According to SevenNet-0 (machine-learned potential), a neutral O-site vacancy (V_O) (site 2 of 4) in KSrNb2O6F in Immm (44-atom cell, from the pure elements) has an E_form of 5.2 eV. According to r2SCAN+SOC, a neutral Cu-on-Y antisite in MgYCu4 in F-43m (24-atom cell) has an electronic DOS in a window of about ±0.4 eV centered on the Fermi energy of 0.454 states/eV per atom. According to HSE06, PbAt2 in R-3m has a calculated bandgap of 2.1 eV. According to r2SCAN, Si substituting for Pt in B20 PtAl in P213 (12.5% Si) has an electronic DOS in a window of about ±0.4 eV centered on the Fermi energy of 0.249 states/eV per atom. At the HSE06 level, a Hf dopant on a Sc site (Hf_Sc) in Sc4RuIr3 in I4/mmm (1 in 16) shows an electronic DOS in a window of about ±0.4 eV centered on the Fermi energy of 0.198 states/eV per atom. At the HSE06 level, a Ti dopant on a Zr site (Ti_Zr) in K2PbZrTe4 in P2/m (1 in 4) shows a substitutional energy of 1.2 eV. According to PBEsol, a P dopant on a Se site (P_Se) (site 1 of 4) in Mg3Cd3Se4Te2 in P3m1 (1 in 16) (remark: doubtful: the moment doesn't fit the electron count, so bands are partly filled on this k-mesh) has a total magnetization of the cell of 0.528 μ_B and a maximum site-projected spin moment of 0.044 μ_B. According to HSE06, MgZn2HgSeTe3 in Pm (remark: doubtful) has a directionally averaged hole effective mass (harmonic mean) of 0.436 m0. According to PET-OMat-S (machine-learned potential), TaNbInC in P-6m2 has a bulk modulus K of 154 GPa. According to rVV10, a P dopant on a Se site (P_Se) (site 6 of 7) in Sn3GeSSe7 in Cm (1 in 21) has a substitutional energy of 1.4 eV. At the HISS level, NdPdSb2 in P4/nmm shows an electronic DOS in a window of about ±0.4 eV centered on the Fermi energy of 0.446 states/eV per atom, a spin polarisation of the electronic states near the Fermi level of -0.68 % and a maximum site-projected spin moment of 3.056 μ_B. According to LDA, a Bi dopant on a Se site (Bi_Se) in chalcopyrite CuBSe2 (5% Bi) has a calculated widest DOS gap near the Fermi level E_F of 1.256 eV and a calculated energy separation between the highest filled and lowest empty states of 0.000 eV. According to HSE06, N substituting for O (site 3 of 3) in Ru2O5 in C2/c (1 in 20) (remark: doubtful: the cell isn't fully relaxed) has an electronic DOS in a window of about ±0.4 eV centered on the Fermi energy of 0.337 states/eV per atom. At the PBEsol level, an Ag dopant on a Cu site (Ag_Cu) in GeCu2O4 in C2/c (1 in 8) (remark: doubtful: it relaxed to a cell whose proportions differ from the given one's by over 8%) shows a substitutional energy of 1.3 eV. At the LDA level, a neutral Ge vacancy in CaAu2GaGe in P4/nmm (30-atom cell, from the pure elements) (remark: doubtful: it includes the strain energy of another functional's geometry) shows an E_form of 1.6 eV. At the r2SCAN level, Ti substituting for Zr (site 2 of 2) in Zr2Nb2WC5 in Cm (1 in 6) shows a lattice parameter a of 5.537 Å, a cell length b of 3.197 Å, a length of lattice vector c of 13.16 Å, an average nearest-neighbor distance at the 6-coordinate dopant site of 2.245 Å and a relative change in volume per atom of -1.346 %. According to HSE06, In substituting for Al (next to 1 N) in Al8C3N4 in R-3m (1 in 24) has an electronic DOS in a window of about ±0.4 eV centered on the Fermi energy of 0.072 states/eV per atom. According to HSE06, the (1 1 0) surface plane of Ti3WRu2 in P4/mmm (8.7 Å film) (remark: doubtful: it includes the strain energy of another functional's geometry) has a specific surface energy of 3.0 J/m². At the HISS level, Ti substituting for Ta in TaPd2 in Immm (1 in 9) shows an electronic DOS in a window of about ±0.4 eV centered on the Fermi energy of 0.446 states/eV per atom. According to r2SCAN, Sn substituting for In in Mg2Ag2In in P4/mbm (1 in 6) (remark: doubtful) has an electronic DOS in a window of about ±0.4 eV centered on the Fermi energy of 0.259 states/eV per atom. At the LDA level, a vanadium dopant on a Mo site in o-MAX TiMo2AlC2 (25% V) shows an electronic DOS in a window of about ±0.4 eV centered on the Fermi energy of 0.455 states/eV per atom. At the vdW-DF-cx level, Fe2TlS2 in I4/mmm shows an electronic DOS in a window of about ±0.2 eV centered on the Fermi energy of 0.301 states/eV per atom. At the LDA+U level, a two-dimensional (2D) nanosheet of CuAsO2 in P-1 (1 layer) shows a calculated smallest valence-to-conduction band gap at the same k-point of 2.228 eV. According to HSE06, neutral antisite Br on the Hg sublattice (Br_Hg) in Ag2HgBr4 in I-42m (35-atom cell, from the pure elements) (remark: doubtful: it includes the strain energy of another functional's geometry) has an E_form of 3.0 eV. According to PBEsol, a (10-10) slab of IrPt2 (about 12 Å thick ({211} on the underlying cubic axes)) has an electronic DOS in a window of about ±0.2 eV centered on the Fermi energy of 1.540 states/eV per atom. According to r2SCAN, MnSbTe in P2_1/c (remark: doubtful: it includes the strain energy of another functional's geometry) has a ΔH_f of 0.0 eV per atom. According to r2SCAN, a neutral O-site vacancy (V_O) in Sc3GaO in P6_3/mmc (30-atom cell) has a mean radial displacement of the defect's first coordination shell (positive outward) of 0.015 Å and a largest host-atom relaxation distance of 0.077 Å. At the r2SCAN level, the (1 1 0) surface plane of Ta3Mo in Imma (7.9 Å film) shows a specific surface energy of 3.0 J/m². At the r2SCAN level, a Ni dopant on a Pd site (Ni_Pd) in beta-PdCu (1 in 16) shows an electronic DOS in a window of about ±0.4 eV centered on the Fermi energy of 0.909 states/eV per atom, a spin polarisation of the electronic states near the Fermi level of -12.84 %, a total magnetization of the cell of 0.977 μ_B and a maximum site-projected spin moment of 0.708 μ_B. At the r2SCAN-L level, a Cd dopant on a W site (Cd_W) in monoclinic MgWO4 (1 in 4) shows a total magnetization of the cell of 4 μ_B and a maximum site-projected spin moment of 0.797 μ_B. According to rMS-RPBEl, a P dopant on an As site (P_As) (site 2 of 4) in Mn4As6S3 in R3m (1 in 12) (remark: doubtful: the average over energy may be far from the value at the Fermi level itself, and can even change the other way) has an electronic DOS in a window of about ±0.4 eV centered on the Fermi energy of 0.179 states/eV per atom. According to TPSS, an As dopant on a Ge site (As_Ge) (site 2 of 8) in SnSiGe2 in P3m1 (1 in 24) (remark: doubtful: it includes the strain energy of another functional's geometry) has a substitutional energy of 0.2 eV.